First-principles data

Calculations on gaseous MoMeF3 (name: trifluoro(methyl)molybdenum) with binary-encounter-Bethe (BEB) theory on Hartree-Fock orbitals with an ωB97M-V threshold (remark: not checked against measurements; Hartree-Fock's electronic state may differ from DFT's) yield a total electron impact ionisation cross-section at 70 eV of 9.24 Å², a total electron impact ionisation cross-section at 100 eV of 9.65 Å², a total electron impact ionisation cross-section at 200 eV of 8.52 Å², a total electron impact ionisation cross-section at 500 eV of 5.47 Å² and a total electron impact ionisation cross-section at 1000 eV of 3.44 Å².

With binary-encounter-Bethe (BEB) theory on Hartree-Fock orbitals with an ωB97M-V threshold, we obtain for gaseous TeI4 (name: tellurium tetraiodide) (remark: not checked against measurements) a total electron impact ionisation cross-section at 70 eV of 24.8 Å², a total electron impact ionisation cross-section at 100 eV of 22.5 Å², a total electron impact ionisation cross-section at 200 eV of 16.2 Å², a total electron impact ionisation cross-section at 500 eV of 8.78 Å² and a total electron impact ionisation cross-section at 1000 eV of 5.15 Å².

Calculations on gaseous BH(NH2)2 (name: diaminoborane) with binary-encounter-Bethe (BEB) theory on Hartree-Fock orbitals with an ωB97M-V threshold (remark: not checked against measurements) yield a total electron impact ionisation cross-section at 70 eV of 7.23 Å², a total electron impact ionisation cross-section at 100 eV of 7.11 Å², a total electron impact ionisation cross-section at 200 eV of 5.72 Å², a total electron impact ionisation cross-section at 500 eV of 3.39 Å² and a total electron impact ionisation cross-section at 1000 eV of 2.06 Å².

Calculations on gaseous RuO(OH) (name: hydroxooxoruthenium) with binary-encounter-Bethe (BEB) theory on Hartree-Fock orbitals with an ωB97M-V threshold (remark: not checked against measurements; Hartree-Fock's electronic state may differ from DFT's; a ground state's spin is unsure) yield a total electron impact ionisation cross-section at 70 eV of 7.94 Å², a total electron impact ionisation cross-section at 100 eV of 8.09 Å², a total electron impact ionisation cross-section at 200 eV of 6.95 Å², a total electron impact ionisation cross-section at 500 eV of 4.36 Å² and a total electron impact ionisation cross-section at 1000 eV of 2.72 Å².

Calculations on gaseous Si(tBu)F2 (name: (tert-butyl)difluorosilicon) with binary-encounter-Bethe (BEB) theory on Hartree-Fock orbitals with an ωB97M-V threshold (remark: not checked against measurements) yield a total electron impact ionisation cross-section at 70 eV of 14.3 Å², a total electron impact ionisation cross-section at 100 eV of 14.3 Å², a total electron impact ionisation cross-section at 200 eV of 11.8 Å², a total electron impact ionisation cross-section at 500 eV of 7.12 Å² and a total electron impact ionisation cross-section at 1000 eV of 4.37 Å².

With binary-encounter-Bethe (BEB) theory on Hartree-Fock orbitals with an ωB97M-V threshold, we obtain for gaseous C6F5 (name: pentafluorophenyl radical) (remark: not checked against measurements; its ionization threshold is unsure) a total electron impact ionisation cross-section at 70 eV of 12.1 Å², a total electron impact ionisation cross-section at 100 eV of 12.9 Å², a total electron impact ionisation cross-section at 200 eV of 11.6 Å², a total electron impact ionisation cross-section at 500 eV of 7.54 Å² and a total electron impact ionisation cross-section at 1000 eV of 4.78 Å².

With binary-encounter-Bethe (BEB) theory on Hartree-Fock orbitals with an ωB97M-V threshold, we obtain for gaseous GaEt3 (name: triethylgallium (TEGa)) (remark: not checked against measurements) a total electron impact ionisation cross-section at 70 eV of 20.3 Å², a total electron impact ionisation cross-section at 100 eV of 19.7 Å², a total electron impact ionisation cross-section at 200 eV of 15.6 Å², a total electron impact ionisation cross-section at 500 eV of 9.29 Å² and a total electron impact ionisation cross-section at 1000 eV of 5.70 Å².

Calculations on gaseous AuMe(NH3) (name: ammine(methyl)gold) with binary-encounter-Bethe (BEB) theory on Hartree-Fock orbitals with an ωB97M-V threshold (remark: not checked against measurements; Hartree-Fock's electronic state may differ from DFT's) yield a total electron impact ionisation cross-section at 70 eV of 12.8 Å², a total electron impact ionisation cross-section at 100 eV of 12.5 Å², a total electron impact ionisation cross-section at 200 eV of 10.1 Å², a total electron impact ionisation cross-section at 500 eV of 6.05 Å² and a total electron impact ionisation cross-section at 1000 eV of 3.70 Å².

With binary-encounter-Bethe (BEB) theory on Hartree-Fock orbitals with an ωB97M-V threshold, we obtain for gaseous ZnCl(acac) (name: (acetylacetonato)chlorozinc) (remark: not checked against measurements) a total electron impact ionisation cross-section at 70 eV of 18.2 Å², a total electron impact ionisation cross-section at 100 eV of 18.2 Å², a total electron impact ionisation cross-section at 200 eV of 15.3 Å², a total electron impact ionisation cross-section at 500 eV of 9.49 Å² and a total electron impact ionisation cross-section at 1000 eV of 5.93 Å².

With binary-encounter-Bethe (BEB) theory on Hartree-Fock orbitals with an ωB97M-V threshold, we obtain for gaseous Pd(PF3) (name: (trifluorophosphine)palladium) (remark: not checked against measurements; Hartree-Fock's electronic state may differ from DFT's) a total electron impact ionisation cross-section at 70 eV of 10.6 Å², a total electron impact ionisation cross-section at 100 eV of 11.0 Å², a total electron impact ionisation cross-section at 200 eV of 9.69 Å², a total electron impact ionisation cross-section at 500 eV of 6.24 Å² and a total electron impact ionisation cross-section at 1000 eV of 3.93 Å².

With binary-encounter-Bethe (BEB) theory on Hartree-Fock orbitals with an ωB97M-V threshold, we obtain for gaseous nPr (name: propyl radical) (remark: not checked against measurements) a total electron impact ionisation cross-section at 70 eV of 8.27 Å², a total electron impact ionisation cross-section at 100 eV of 8.04 Å², a total electron impact ionisation cross-section at 200 eV of 6.34 Å², a total electron impact ionisation cross-section at 500 eV of 3.69 Å² and a total electron impact ionisation cross-section at 1000 eV of 2.23 Å².

With binary-encounter-Bethe (BEB) theory on Hartree-Fock orbitals with an ωB97M-V threshold, we obtain for gaseous InMe3(NCMe) (name: (acetonitrile)trimethylindium) (remark: not checked against measurements) a total electron impact ionisation cross-section at 70 eV of 20.1 Å², a total electron impact ionisation cross-section at 100 eV of 19.6 Å², a total electron impact ionisation cross-section at 200 eV of 15.6 Å², a total electron impact ionisation cross-section at 500 eV of 9.29 Å² and a total electron impact ionisation cross-section at 1000 eV of 5.67 Å².

With binary-encounter-Bethe (BEB) theory on Hartree-Fock orbitals with an ωB97M-V threshold, we obtain for gaseous S(OH) (name: hydroxosulfur) (remark: not checked against measurements) a total electron impact ionisation cross-section at 70 eV of 5.11 Å², a total electron impact ionisation cross-section at 100 eV of 4.99 Å², a total electron impact ionisation cross-section at 200 eV of 4.00 Å², a total electron impact ionisation cross-section at 500 eV of 2.37 Å² and a total electron impact ionisation cross-section at 1000 eV of 1.44 Å².

Calculations on gaseous MoCl (name: molybdenum monochloride) with binary-encounter-Bethe (BEB) theory on Hartree-Fock orbitals with an ωB97M-V threshold (remark: not checked against measurements; Hartree-Fock's electronic state may differ from DFT's) yield a total electron impact ionisation cross-section at 70 eV of 9.18 Å², a total electron impact ionisation cross-section at 100 eV of 8.73 Å², a total electron impact ionisation cross-section at 200 eV of 6.76 Å², a total electron impact ionisation cross-section at 500 eV of 3.91 Å² and a total electron impact ionisation cross-section at 1000 eV of 2.35 Å².

Calculations on gaseous Zr(GeH3)Cl3 (name: trichloro(germyl)zirconium) with binary-encounter-Bethe (BEB) theory on Hartree-Fock orbitals with an ωB97M-V threshold (remark: not checked against measurements; Hartree-Fock's electronic state may differ from DFT's) yield a total electron impact ionisation cross-section at 70 eV of 17.1 Å², a total electron impact ionisation cross-section at 100 eV of 16.3 Å², a total electron impact ionisation cross-section at 200 eV of 12.5 Å², a total electron impact ionisation cross-section at 500 eV of 7.16 Å² and a total electron impact ionisation cross-section at 1000 eV of 4.29 Å².

Calculations on gaseous NiF(acac) (name: (acetylacetonato)fluoronickel) with binary-encounter-Bethe (BEB) theory on Hartree-Fock orbitals with an ωB97M-V threshold (remark: not checked against measurements; its ionization threshold is unsure; Hartree-Fock's electronic state may differ from DFT's) yield a total electron impact ionisation cross-section at 70 eV of 15.4 Å², a total electron impact ionisation cross-section at 100 eV of 16.0 Å², a total electron impact ionisation cross-section at 200 eV of 14.0 Å², a total electron impact ionisation cross-section at 500 eV of 8.96 Å² and a total electron impact ionisation cross-section at 1000 eV of 5.66 Å².